crystal, symmetry, case, functional, remark, result, expt.
monoclinic Pb₄SnSe₂Te₃ (010), "Cm, No. 8", 6.7-Å-thick slab, HSE06 hybrid DFT, -, theoretical E_gap 0.9 eV, -
Ta₈Pd, -, "slab model of the (100) surface, slab thickness of about 10 Å", r2SCAN meta-GGA, -, work function Φ 3.9 eV, -
TaGeTe₄, -, "Bi-on-Ge substitution (BiGe) in a sheet, substitution level 1/6", r2SCAN meta-GGA, "doubtful: the cells may differ in a second way, such as a distortion that only some of them made, so their differences needn't come from the stated change", DOS within ~0.4 eV of EF 0.300 states/eV per atom, -
rhombohedral Zr₃VS₈, "R-3m, No. 166", "2D slab, 2-layer stack", HSE06+D3(BJ), -, maximum atom-resolved spin moment 1.050 μB, -
B6P2AsSb3, P3m1, "neutral P-on-As antisite, 48-atom cell, from the pure elements", PET-OMat-S (machine-learned potential), -, energy of formation -0.5 eV, -
rhombohedral Sc₄PtNi₃ (11-20), "R-3m, No. 166", 8.9-Å-thick slab, HSE06 hybrid DFT, doubtful, DOS within ~0.2 eV of EF 0.398 states/eV per atom, -
monoclinic Hf₂ZrNi₂Si₃, "C2/m, No. 12", "Ga-on-Si substitution (GaSi) (next to 1 Hf, 3 Ni, 1 Si and 4 Zr), x_Ga = 16.7%", r2SCAN meta-GGA, -, lattice parameter along the a axis 9.801 Å; b lattice parameter 3.862 Å; lattice parameter c 13.02 Å; average bond length at the dopant site (9 nearest neighbors) 2.670 Å; lattice volume change on a per-atom basis 1.207 %, -
orthorhombic NbPtGe (010), "Pnma, No. 62", 3.9-Å-thick slab, v2-sregTM, -, DOS within ~0.2 eV of EF 0.602 states/eV per atom, -
wurtzite CdO (11-20), "P6₃mc, No. 186", 3.6-Å-thick slab, PBEsol+D3, -, theoretical Eg (direct) 1.318 eV, bulk CdO (Fm-3m): smallest direct gap 2.35 eV (295 K)
monoclinic ordered SrAl₀.₇₅In₀.₂₅, "Pm, No. 6", -, PET-OMat-S (machine-learned potential), doubtful: the cell and its end members may not have kept one structure, ΔH_mix relative to SrAl (R-3m) and SrIn (R-3m) 16.49 meV/atom, -
NbMo2S5Se, Cm, "sheet, 2 layers", DFT-LDA, doubtful, work function Φ 6.0 eV, -
hexagonal SrHgPb (11-20), "P6₃mc, No. 186", 5.0-Å-thick slab, HSE06 hybrid DFT, -, theoretical E_gap 0.5 eV, -